Computed values

LaIO4 (Cc)
functional: r2SCAN+rVV10
ρ: 5.97 g/cc
E_compound − E_competing phases: 49 meV per atom
atomisation energy per atom: 4.73 eV per atom

B2O3 (Fdd2)
functional: r²SCAN
magnetic moment per atom: 0.00 μB per atom

NaLaMgWO6 (P21)
functional: r²SCAN
magnetic moment per atom: 0.00 μB per atom

CaCu4Al (Cmmm), element: Ca
functional: r²SCAN
electric field gradient Vzz at the Ca site: 2.15 10²¹ V/m²
EFG asymmetry parameter η at Ca: 0.28
calcium-43 nuclear quadrupole coupling constant: 2.12 MHz
highest ⁴³Ca NQR frequency: 0.45 MHz

KBi(IO3)4 (Pnc2)
functional: r2SCAN+rVV10
ρ: 5.75 g/cc
E_compound − E_competing phases: -5 meV per atom
atomisation energy per atom: 3.14 eV per atom

Mg2CdIn (P4/mmm)
functional: r²SCAN
resistivity ρ at 300 K: 5.7 μΩ·cm

CaY2BiPo2 (P-3m1)
functional: phonons alone in PBEsol, at 300 K
electron mean free path at room temperature: 11.1 nm

Zr5Pb3O (P63/mcm)
functional: r²SCAN
phonon-limited resistivity at room temperature along the most conductive direction (r2SCAN): 48.26 μΩ·cm
ρ_max/ρ_min over crystal directions in r2SCAN: 4.76
phonon-limited resistivity at 77 K from the Ziman formula (r2SCAN): 16.99 μΩ·cm
temperature coefficient of the phonon-limited resistivity at room temperature in r2SCAN: 0.361 % per K
Drude relaxation time at room temperature (r2SCAN): 5.9 fs
Drude plasma frequency calculated with r2SCAN: 2.85 eV

CsCd4P3 (P4/mmm), temperature: 300
functional: self-consistent phonons (a learned potential corrected by PBEsol, on DFT's structure as the potential relaxed it when warm)
static ω_min in the superlattice (300 K, SCPH, PBEsol-corrected MLIP): 21 cm^-1
lowest static phonon frequency among modes that double the unit cell at room temperature from SCPH using a potential corrected to PBEsol: 21 cm^-1
static frequency of the lowest zone-centre optic mode at room temperature from SCPH using a potential corrected to PBEsol: 39 cm^-1
static frequency of the lowest zone-center optical phonon, if polar, at room temperature (SCPH, PBEsol-corrected potential): 39 cm^-1
σ^A(300 K) from SCPH with the geometry optimized by a PBEsol-corrected ML potential: 0.34
volume per atom at room temperature (SCPH, PBEsol-corrected ML potential): 25.69 Å³ per atom

Zr3SnN (P63/mmc)
functional: GGA-PBE
magnetic moment per atom: 0.00 μB per atom

PbZrSe3 (Pnma), temperature: 300
functional: Boltzmann equation in PET-MAD, on a structure that the potential relaxed and DFT didn't
relative weight of the Wigner coherence term in κ_lat at room temperature (BTE with an ML interatomic potential): 40 %
fraction of the scattering of heat-carrying phonons arising from four-phonon (4ph) processes at room temperature in a Boltzmann transport calculation with a machine learning interatomic potential (MLIP): 16 %
phonon MFP at 50% of cumulative κL at room temperature from the Boltzmann transport equation with an MLIP: 1.9 nm

TiNbB4 (P6/mmm)
functional: r²SCAN
highest zone-centre vibrational wavenumber excluding the longitudinal-optical (LO) shift: 858 cm^-1
minimum optical vibrational frequency: 241 cm^-1
root mean square phonon frequency ω_rms: 534 cm^-1